Relaxed structures from a DFT study of the reaction O-H* + Ti(C5Me5)(OMe)3 → O-Ti(C5Me5)(OMe)2* + MeOH (first ligand exchange) on hydroxylated α-Al2O3(0001), with 15.3 bridging OH per nm²

They can include metastable forms, forms that only their symmetry keeps from distorting, and reference structures, such as a clean host or a free molecule. Many lattices were held, and may come from another functional. Learned potentials proposed many of the starting structures, and made any amorphous part.

A slab (49 Al, 12 C, 41 H, 86 O and 1 Ti atoms), relaxed in r2SCAN+rVV10 with the first 35 atoms held:
189
Lattice="12.5758 0 0 -6.2879 10.891 0 0 0 27.5" pbc="T T F"
Al 0.001 0 6
Al 8.085 1.556 6
Al 3.594 3.112 6
Al -0.897 4.668 6
Al 7.187 6.224 6
Al 2.696 7.78 6
Al -1.796 9.335 6
O 11.002 0.59 6.137
O 1.299 1.069 6.137
O 3.871 1.453 6.137
O 6.511 2.146 6.137
O 9.383 2.625 6.137
O -0.621 3.009 6.137
O 2.019 3.702 6.137
O 4.892 4.181 6.137
O 7.464 4.565 6.137
O -2.472 5.258 6.137
O 0.401 5.737 6.137
O 2.972 6.121 6.137
O 5.612 6.814 6.137
O -4.091 7.293 6.137
O -1.519 7.677 6.137
O 1.121 8.369 6.137
O 3.994 8.848 6.137
O 6.565 9.233 6.137
O -3.37 9.925 6.137
O -0.498 10.404 6.137
O 2.074 10.788 6.137
Al 5.39 1.038 7.002
Al 0.899 2.594 7.002
Al 8.984 4.149 7.002
Al 4.492 5.705 7.002
Al 0.001 7.261 7.002
Al -4.49 8.817 7.002
Al 3.594 10.373 7.002
Al 2.696 0.518 7.276
Al 10.779 2.074 7.278
Al 6.289 3.63 7.278
Al 1.798 5.19 7.283
Al -2.693 6.742 7.277
Al 5.388 8.3 7.282
Al 0.901 9.854 7.28
O 4.277 0.064 8.274
O 6.789 0.561 8.274
O 9.598 0.934 8.277
O -0.213 1.624 8.276
O 2.297 2.115 8.273
O 5.107 2.488 8.277
O 7.869 3.18 8.28
O 10.38 3.671 8.273
O 0.618 4.046 8.279
O 3.374 4.738 8.289
O 5.885 5.226 8.276
O 8.698 5.599 8.274
O -1.107 6.285 8.276
O 1.407 6.782 8.289
O 4.199 7.15 8.297
O 6.968 7.847 8.274
O -3.094 8.339 8.268
O -0.274 8.708 8.277
O 2.477 9.404 8.285
O 4.99 9.895 8.275
O -4.773 10.269 8.273
Al 0.001 0 9.147
Al 3.593 3.108 9.145
Al -0.896 4.665 9.144
Al 7.182 6.224 9.137
Al -1.79 9.329 9.143
Al 8.088 1.554 9.152
Al 2.692 7.791 9.185
Al 5.393 1.029 9.602
Al 0.896 2.592 9.604
Al 8.98 4.15 9.601
Al 4.478 5.709 9.617
Al 0.01 7.261 9.614
Al -4.491 8.823 9.598
Al 3.592 10.375 9.613
O -0.624 3.238 10.447
O 8.301 7.187 10.442
O -1.531 7.891 10.431
O 6.571 9.468 10.444
O -0.679 10.292 10.448
O 8.362 0.126 10.464
O 11.191 0.493 10.455
O 1.119 0.965 10.459
O 3.871 1.664 10.453
O 6.697 2.035 10.457
O 9.192 2.526 10.464
O 2.206 3.572 10.466
O 4.698 4.07 10.463
O 7.459 4.796 10.456
O -2.285 5.145 10.452
O 0.233 5.646 10.486
O 2.962 6.322 10.543
O 5.794 6.71 10.463
O 1.324 8.23 10.495
O 3.802 8.742 10.464
O -3.181 9.806 10.456
Al 2.703 0.494 11.378
Al 10.779 2.082 11.379
Al 6.287 3.632 11.357
Al 1.806 5.144 11.424
Al -2.693 6.74 11.359
Al 5.398 8.339 11.379
Al 0.909 9.845 11.39
Al -0.008 0.044 11.715
Al 8.057 1.582 11.726
Al 3.568 3.077 11.706
Al -0.914 4.692 11.703
Al 7.18 6.269 11.689
Al -1.802 9.342 11.707
Al 2.702 7.767 11.8
O 5.128 2.665 12.539
O 0.622 4.237 12.548
O -0.26 8.886 12.492
O 5.132 9.828 12.549
O 6.929 0.453 12.6
H 4.855 0.553 12.632
O 9.603 1.124 12.568
O -0.414 1.566 12.619
O 2.449 1.962 12.605
H 0.334 2.191 12.636
O 7.642 3.126 12.615
O -2.041 3.568 12.599
H 8.4 3.739 12.639
O 3.155 4.57 12.647
O 5.996 5.163 12.576
O 8.697 5.764 12.554
O -1.334 6.218 12.601
H -0.611 6.868 12.6
O 4.286 7.458 12.622
O 6.793 7.784 12.6
O -2.938 8.215 12.588
H 7.544 8.403 12.629
O 2.291 9.337 12.624
H 3.052 9.945 12.614
O -4.763 10.422 12.552
O -2.212 10.861 12.617
H 3.972 5.081 12.658
H 4.681 6.602 12.808
O 1.708 6.704 12.952
H 7.263 0.111 13.434
H 2.853 1.67 13.427
H -1.626 3.271 13.414
H 6.37 4.861 13.41
H 8.857 6.069 13.448
H -2.545 7.928 13.417
H -0.048 8.753 13.436
H 5.377 9.485 13.41
H 9.769 1.383 13.475
H 5.359 2.774 13.461
H 0.684 4.585 13.456
H -4.599 10.67 13.463
H 5.383 6.402 14.742
H 4.542 4.839 14.774
Ti 1.457 6.761 14.762
H 3.656 9.554 14.767
O 0.145 8.091 14.904
O 0.377 5.303 14.955
H 5.052 8.487 14.963
H -0.177 3.349 15.218
H -1.684 8.971 15.155
H -1.475 4.56 15.399
C 4.791 5.727 15.362
H -1.628 7.215 15.501
C 4.175 8.896 15.468
C -0.414 4.353 15.599
C -1.074 8.163 15.586
C 3.568 6.393 15.889
H 2.457 3.699 15.954
C 3.306 7.789 15.96
H 5.423 5.401 16.2
H 4.52 9.506 16.313
H 1.185 9.814 16.318
H -0.255 4.351 16.683
C 2.59 5.725 16.671
H -0.932 8.383 16.652
C 2.179 7.975 16.806
C 2.586 4.249 16.892
C 1.735 6.703 17.248
C 1.636 9.311 17.18
H 3.539 3.926 17.328
H 1.793 3.937 17.572
H 2.436 9.958 17.558
H -0.371 6.363 17.69
H 0.874 9.237 17.958
C 0.6 6.447 18.189
H 0.757 5.521 18.749
H 0.514 7.256 18.919

A slab (49 Al, 12 C, 41 H, 86 O and 1 Ti atoms), relaxed in r2SCAN+rVV10 with the first 35 atoms held:
189
Lattice="12.5758 0 0 -6.2879 10.891 0 0 0 27.5" pbc="T T F"
Al 0.001 0 6
Al 8.085 1.556 6
Al 3.594 3.112 6
Al -0.897 4.668 6
Al 7.187 6.224 6
Al 2.696 7.78 6
Al -1.796 9.335 6
O 11.002 0.59 6.137
O 1.299 1.069 6.137
O 3.871 1.453 6.137
O 6.511 2.146 6.137
O 9.383 2.625 6.137
O -0.621 3.009 6.137
O 2.019 3.702 6.137
O 4.892 4.181 6.137
O 7.464 4.565 6.137
O -2.472 5.258 6.137
O 0.401 5.737 6.137
O 2.972 6.121 6.137
O 5.612 6.814 6.137
O -4.091 7.293 6.137
O -1.519 7.677 6.137
O 1.121 8.369 6.137
O 3.994 8.848 6.137
O 6.565 9.233 6.137
O -3.37 9.925 6.137
O -0.498 10.404 6.137
O 2.074 10.789 6.137
Al 5.391 1.038 7.002
Al 0.899 2.594 7.002
Al 8.984 4.149 7.002
Al 4.492 5.705 7.002
Al 0.001 7.261 7.002
Al -4.49 8.817 7.002
Al 3.594 10.373 7.002
Al 2.695 0.517 7.28
Al 10.779 2.073 7.28
Al 6.291 3.63 7.279
Al 1.797 5.189 7.276
Al -2.694 6.743 7.279
Al 5.391 8.298 7.278
Al 0.899 9.855 7.279
O 4.273 0.072 8.283
O 6.785 0.561 8.279
O 9.598 0.932 8.279
O -0.217 1.624 8.282
O 2.293 2.118 8.282
O 5.106 2.489 8.282
O 7.872 3.176 8.282
O 10.385 3.665 8.283
O 0.613 4.042 8.282
O 3.38 4.73 8.273
O 5.893 5.222 8.277
O 8.705 5.595 8.28
O -1.116 6.291 8.279
O 1.396 6.784 8.273
O 4.214 7.156 8.268
O 6.975 7.843 8.277
O -3.094 8.34 8.274
O -0.286 8.714 8.275
O 2.479 9.404 8.275
O 4.991 9.895 8.274
O -4.776 10.268 8.277
Al 3.597 3.115 9.144
Al 2.701 7.784 9.147
Al 6.286 10.887 9.15
Al 8.085 1.552 9.155
Al -0.903 4.669 9.153
Al 7.195 6.219 9.152
Al -1.8 9.337 9.152
Al 5.384 1.041 9.614
Al 0.894 2.588 9.602
Al 8.983 4.143 9.617
Al 4.508 5.709 9.593
Al -0.007 7.275 9.601
Al -4.494 8.812 9.609
Al 3.587 10.368 9.611
O 0.205 5.624 10.444
O 2.982 6.344 10.411
O 5.813 6.696 10.449
O 8.358 0.123 10.461
O 11.182 0.471 10.468
O 1.099 0.96 10.463
O 3.846 1.687 10.464
O 6.691 2.038 10.471
O 9.205 2.518 10.476
O -0.597 3.223 10.499
O 2.197 3.615 10.471
O 4.695 4.082 10.472
O 7.464 4.781 10.467
O -2.277 5.126 10.473
O 8.31 7.18 10.461
O -1.523 7.906 10.456
O 1.305 8.26 10.453
O 3.801 8.737 10.455
O 6.555 9.444 10.456
O -3.191 9.814 10.462
O -0.689 10.301 10.465
Al 1.803 5.249 11.286
Al 2.673 0.519 11.385
Al 10.787 2.062 11.404
Al 6.288 3.625 11.413
Al -2.678 6.734 11.382
Al 5.383 8.27 11.391
Al 0.901 9.851 11.387
Al 8.064 1.577 11.725
Al 3.576 3.136 11.706
Al -0.88 4.673 11.735
Al 7.178 6.235 11.718
Al 2.662 7.782 11.731
Al -1.823 9.37 11.722
Al 6.242 10.854 11.714
O 4.226 7.297 12.501
O -4.774 10.447 12.547
O 4.04 0.016 12.601
O 6.93 0.444 12.591
H 4.778 0.651 12.635
O 9.603 1.104 12.574
O 2.347 2.087 12.577
O 5.087 2.663 12.566
O 7.658 3.094 12.635
O -1.975 3.541 12.644
O 6.027 5.117 12.586
H 3.985 5.284 12.607
O 8.721 5.759 12.567
O -1.292 6.211 12.587
O 1.589 6.602 12.56
H -0.544 6.835 12.624
O 6.775 7.754 12.618
O -2.933 8.221 12.61
H 7.529 8.369 12.64
O -0.28 8.878 12.56
O 2.26 9.308 12.624
O 5.118 9.738 12.598
O -0.448 1.46 12.661
H 0.408 1.903 12.734
H 1.103 3.424 12.715
H 8.395 3.728 12.668
O 0.713 4.319 12.689
O 3.201 4.692 12.658
H 3.026 9.909 12.653
H -2.532 7.935 13.437
H 5.465 9.431 13.441
H 7.27 0.185 13.452
H 9.759 1.358 13.484
H 2.563 1.923 13.516
H 5.124 2.867 13.507
H -1.571 3.244 13.466
H 6.307 4.862 13.469
H 8.855 6.04 13.474
H 4.266 7.328 13.464
H -0.069 9.068 13.475
H -4.589 10.624 13.471
Ti 1.851 5.634 14.166
H 5.16 0.507 14.808
O 3.039 6.804 14.914
H -3.342 10.476 14.938
H -1.591 5.411 14.975
O 0.365 6.013 15.075
H -0.222 3.383 15.233
H 4.979 5.372 15.183
H 2.928 8.841 15.163
H 6.14 1.849 15.406
H -0.117 1.638 15.492
H 6.046 3.986 15.537
H -5.01 10.854 15.461
C 2.339 0.168 15.644
C 5.218 1.286 15.576
C 2.647 1.631 15.572
C 4.004 2.161 15.558
C 1.766 2.685 15.641
C 3.937 3.531 15.615
C -0.92 6.009 15.602
H -1.315 7.034 15.644
C 2.52 3.95 15.684
C 0.285 2.603 15.811
C 5.091 4.466 15.786
C 2.928 7.92 15.76
H 1.998 7.878 16.342
H 5.32 0.776 16.543
H 3.776 7.944 16.456
H -0.914 5.602 16.621
H -3.728 10.659 16.642
H 5.179 4.803 16.829
H -0.01 2.752 16.86
C 2.242 4.71 16.997
H 1.19 4.974 17.118
H 2.826 5.628 17.074
H 2.523 4.069 17.847

A slab (49 Al, 12 C, 41 H, 86 O and 1 Ti atoms), relaxed in r2SCAN+rVV10 with the first 35 atoms held:
189
Lattice="12.5758 0 0 -6.2879 10.891 0 0 0 27.5" pbc="T T F"
Al 0.001 0 6
Al 8.085 1.556 6
Al 3.594 3.112 6
Al -0.897 4.668 6
Al 7.187 6.224 6
Al 2.696 7.78 6
Al -1.796 9.335 6
O 11.002 0.59 6.137
O 1.299 1.069 6.137
O 3.871 1.453 6.137
O 6.511 2.146 6.137
O 9.383 2.625 6.137
O -0.621 3.009 6.137
O 2.019 3.702 6.137
O 4.892 4.181 6.137
O 7.464 4.565 6.137
O -2.472 5.258 6.137
O 0.401 5.737 6.137
O 2.972 6.121 6.137
O 5.612 6.814 6.137
O -4.091 7.293 6.137
O -1.519 7.677 6.137
O 1.121 8.369 6.137
O 3.994 8.848 6.137
O 6.565 9.233 6.137
O -3.37 9.925 6.137
O -0.498 10.404 6.137
O 2.074 10.789 6.137
Al 5.391 1.038 7.002
Al 0.899 2.594 7.002
Al 8.984 4.149 7.002
Al 4.492 5.705 7.002
Al 0.001 7.261 7.002
Al -4.49 8.817 7.002
Al 3.594 10.373 7.002
Al 2.697 0.518 7.278
Al 10.779 2.073 7.281
Al 6.29 3.63 7.278
Al 1.797 5.19 7.278
Al -2.693 6.744 7.28
Al 5.389 8.298 7.277
Al 0.898 9.855 7.281
O 4.27 0.07 8.279
O 6.785 0.561 8.273
O 9.6 0.933 8.274
O -0.215 1.624 8.282
O 2.294 2.116 8.28
O 5.104 2.486 8.274
O 7.874 3.179 8.276
O 10.387 3.674 8.288
O 0.615 4.044 8.283
O 3.375 4.733 8.276
O 5.891 5.226 8.271
O 8.708 5.598 8.282
O -1.112 6.288 8.282
O 1.394 6.777 8.28
O 4.209 7.154 8.272
O 6.973 7.843 8.277
O -3.094 8.338 8.277
O -0.288 8.71 8.276
O 2.482 9.403 8.271
O 4.992 9.892 8.272
O -4.777 10.267 8.278
Al 8.086 1.554 9.15
Al 3.596 3.114 9.141
Al -0.891 4.674 9.148
Al 7.189 6.218 9.144
Al 6.282 10.886 9.146
Al 2.695 7.784 9.15
Al -1.796 9.336 9.155
Al 5.387 1.039 9.608
Al 0.898 2.587 9.604
Al 8.99 4.147 9.614
Al 4.493 5.707 9.599
Al 0.001 7.269 9.624
Al -4.496 8.815 9.603
Al 3.585 10.368 9.609
O 8.355 0.126 10.449
O 4.712 4.069 10.441
O 2.974 6.354 10.437
O 1.312 8.276 10.437
O 11.189 0.466 10.458
O 1.108 0.956 10.465
O 3.855 1.685 10.465
O 6.696 2.039 10.455
O 9.207 2.517 10.459
O -0.608 3.217 10.484
O 2.184 3.597 10.477
O 7.468 4.788 10.453
O -2.268 5.157 10.49
O 0.198 5.62 10.493
O 5.801 6.693 10.458
O 8.297 7.185 10.459
O -1.528 7.879 10.465
O 3.809 8.739 10.458
O 6.558 9.441 10.457
O -3.188 9.804 10.463
O -0.7 10.301 10.452
Al 2.687 0.511 11.366
Al 10.784 2.048 11.407
Al 6.297 3.625 11.38
Al 1.825 5.234 11.37
Al -2.704 6.757 11.362
Al 5.377 8.271 11.387
Al 0.891 9.867 11.395
Al 8.075 1.574 11.716
Al 3.588 3.144 11.695
Al -0.897 4.63 11.71
Al 7.17 6.234 11.71
Al 2.65 7.801 11.725
Al -1.807 9.363 11.736
Al 6.253 10.859 11.709
O 9.615 1.079 12.543
O 8.731 5.78 12.548
O 4.2 7.299 12.547
O -0.274 8.997 12.534
O 4.026 0.018 12.608
O 6.926 0.485 12.576
O -0.432 1.471 12.64
O 2.383 2.071 12.623
O 5.105 2.661 12.565
O 7.675 3.103 12.606
O -2.03 3.531 12.58
H 8.43 3.719 12.62
O 3.182 4.661 12.557
O 6.047 5.107 12.591
H 3.894 5.319 12.638
O 1.525 6.668 12.553
O 6.765 7.748 12.622
O -2.905 8.193 12.6
H 7.515 8.369 12.635
O 2.276 9.333 12.607
O 5.132 9.741 12.602
H 3.031 9.947 12.628
O -4.764 10.433 12.55
H 4.805 0.603 12.652
H 0.401 1.959 12.669
O 0.636 4.36 12.733
O -1.207 6.107 12.816
H 1.11 3.554 12.986
H 7.18 0.148 13.439
H 2.78 1.751 13.441
H 6.416 4.855 13.443
H -0.021 8.62 13.394
H 5.505 9.463 13.443
H 9.78 1.297 13.462
H 5.266 2.939 13.468
H -1.851 3.392 13.524
H -1.784 5.814 13.549
H 8.824 5.93 13.495
H 4.324 7.519 13.472
H -2.61 7.997 13.493
H -4.575 10.617 13.47
Ti 0.637 6.149 14.076
O 0.439 7.828 14.8
H 8.688 2.127 14.889
H 7.463 4.048 14.865
H 0.439 2.568 15.038
H 1.903 9.252 15.007
H 3.998 5.296 15.127
O 1.958 5.513 15.083
H 3.062 3.788 15.168
H 7.466 5.8 15.21
H 10.265 1.429 15.354
H -3.693 7.543 15.422
C 3.084 4.828 15.517
C 7.865 4.828 15.525
C 9.362 4.793 15.545
H -1.964 7.976 15.454
C 9.523 2.199 15.596
C 10.128 3.569 15.599
C 1.24 8.636 15.627
C -2.343 5.862 15.663
C -1.114 3.896 15.767
C -0.976 5.35 15.81
C -2.721 7.297 15.867
C 0.006 2.929 15.982
H 0.603 9.289 16.237
H 1.849 8.016 16.296
H -0.327 2.043 16.531
H 7.454 4.636 16.525
H 9.114 1.934 16.581
H 0.817 3.39 16.552
H 3.124 4.83 16.615
H -2.8 7.55 16.934
C -0.257 5.913 17.038
H -0.239 7.003 17.031
H 0.775 5.57 17.129
H -0.795 5.603 17.946

A slab (49 Al, 12 C, 41 H, 86 O and 1 Ti atoms), relaxed in r2SCAN+rVV10 with the first 35 atoms held:
189
Lattice="12.5758 0 0 -6.2879 10.891 0 0 0 27.5" pbc="T T F"
Al 0.001 0 6
Al 8.085 1.556 6
Al 3.594 3.112 6
Al -0.897 4.668 6
Al 7.187 6.224 6
Al 2.696 7.78 6
Al -1.796 9.335 6
O 11.002 0.59 6.137
O 1.299 1.069 6.137
O 3.871 1.453 6.137
O 6.511 2.146 6.137
O 9.383 2.625 6.137
O -0.621 3.009 6.137
O 2.019 3.702 6.137
O 4.892 4.181 6.137
O 7.464 4.565 6.137
O -2.472 5.258 6.137
O 0.401 5.737 6.137
O 2.972 6.121 6.137
O 5.612 6.814 6.137
O -4.091 7.293 6.137
O -1.519 7.677 6.137
O 1.121 8.369 6.137
O 3.994 8.848 6.137
O 6.565 9.233 6.137
O -3.37 9.925 6.137
O -0.498 10.404 6.137
O 2.074 10.788 6.137
Al 5.39 1.038 7.002
Al 0.899 2.594 7.002
Al 8.984 4.149 7.002
Al 4.492 5.705 7.002
Al 0.001 7.261 7.002
Al -4.49 8.817 7.002
Al 3.594 10.373 7.002
Al 2.696 0.519 7.282
Al 10.78 2.073 7.279
Al 6.289 3.629 7.28
Al 1.8 5.186 7.28
Al -2.696 6.743 7.276
Al 5.39 8.299 7.279
Al 0.9 9.856 7.277
O 4.278 0.069 8.28
O 6.788 0.559 8.277
O 9.6 0.931 8.277
O -0.215 1.624 8.278
O 2.296 2.124 8.295
O 5.11 2.491 8.285
O 7.87 3.175 8.279
O 10.38 3.669 8.274
O 0.62 4.045 8.288
O 3.377 4.725 8.285
O 5.885 5.218 8.28
O 8.698 5.597 8.274
O -1.117 6.291 8.272
O 1.398 6.781 8.276
O 4.204 7.149 8.274
O 6.975 7.846 8.271
O -3.09 8.339 8.273
O -0.282 8.712 8.277
O 2.477 9.402 8.274
O 4.992 9.895 8.274
O -4.771 10.269 8.275
Al -0.906 4.668 9.139
Al 7.185 6.223 9.146
Al 2.697 7.781 9.146
Al -1.796 9.336 9.148
Al 0.003 -0.001 9.151
Al 8.088 1.552 9.153
Al 3.604 3.109 9.175
Al 5.393 1.038 9.614
Al 0.899 2.594 9.615
Al 8.971 4.146 9.607
Al 4.494 5.698 9.61
Al -0.006 7.275 9.594
Al -4.492 8.814 9.603
Al 3.594 10.369 9.606
O 0.183 5.644 10.441
O 5.81 6.713 10.428
O 3.804 8.732 10.441
O 6.565 9.456 10.447
O 8.366 0.118 10.459
O 11.188 0.474 10.466
O 1.109 0.958 10.456
O 3.871 1.677 10.463
O 6.698 2.034 10.467
O 9.198 2.517 10.463
O -0.624 3.233 10.46
O 2.21 3.614 10.525
O 4.669 4.078 10.506
O 7.458 4.786 10.457
O -2.295 5.143 10.46
O 2.966 6.3 10.463
O 8.31 7.185 10.452
O -1.517 7.9 10.458
O 1.316 8.238 10.461
O -3.174 9.806 10.454
O -0.673 10.294 10.465
Al 1.721 5.209 11.326
Al 2.7 0.499 11.364
Al 10.78 2.062 11.384
Al 6.283 3.634 11.401
Al -2.693 6.744 11.379
Al 5.399 8.293 11.377
Al 0.923 9.837 11.381
Al 12.555 0 11.726
Al 8.06 1.579 11.723
Al -0.948 4.68 11.706
Al 7.181 6.243 11.709
Al 2.716 7.767 11.715
Al -1.798 9.351 11.715
Al 3.573 3.121 11.784
O 0.613 4.231 12.535
O 5.996 5.149 12.501
O -4.758 10.395 12.53
O 6.963 0.419 12.615
H 4.816 0.606 12.65
O 9.607 1.102 12.567
O -0.409 1.536 12.625
O 2.417 1.945 12.552
H 0.358 2.139 12.601
O 5.138 2.621 12.572
O 7.652 3.099 12.627
O -2.047 3.546 12.607
O 8.718 5.762 12.555
O -1.313 6.206 12.621
H 4.518 6.428 12.608
O 1.636 6.594 12.595
H -0.566 6.83 12.634
O 4.262 7.363 12.554
O 6.793 7.768 12.599
O -2.924 8.219 12.606
H 7.542 8.388 12.61
O -0.257 8.856 12.562
O 2.293 9.29 12.614
O 5.123 9.769 12.579
H 3.065 9.885 12.643
O -2.212 10.864 12.624
H 8.386 3.736 12.661
O 3.192 4.379 13.11
H 7.398 0.121 13.42
H 2.744 1.675 13.412
H -1.643 3.275 13.435
H 0.743 4.595 13.411
H -2.518 7.917 13.423
H 5.405 9.381 13.413
H -4.547 10.566 13.448
H 9.765 1.379 13.47
H 5.355 2.913 13.464
H 5.886 4.986 13.452
H 8.845 6.031 13.466
H 2.05 6.457 13.467
H -0.096 9.148 13.461
H 1.284 1.177 14.778
H -0.066 2.91 14.758
Ti 3.429 4.578 14.871
H 3.186 8.402 14.916
H 2.989 0.689 15.01
O 5.283 4.531 14.976
O 3.036 6.366 14.98
H 7.273 4.092 15.159
H -0.286 4.602 15.256
H 4.693 7.55 15.295
C 2.128 1.189 15.473
C 3.609 7.553 15.464
C 0.071 3.617 15.579
C 6.471 4.582 15.726
C 2.432 2.576 15.941
H 6.755 5.628 15.904
H 5.351 1.898 16.013
C 1.493 3.643 16.042
H 1.844 0.571 16.336
H -0.586 3.303 16.401
H 1.066 6.488 16.484
H 3.407 7.673 16.537
C 3.573 2.924 16.709
H 6.364 4.084 16.693
C 4.737 2.01 16.915
C 2.042 4.623 16.912
H 4.388 1.009 17.191
C 3.331 4.193 17.312
C 1.328 5.859 17.341
H 5.392 2.358 17.715
H 4.756 5.783 17.71
H 0.399 5.606 17.864
H 1.938 6.462 18.016
C 4.247 4.954 18.216
H 5.021 4.308 18.636
H 3.692 5.383 19.055
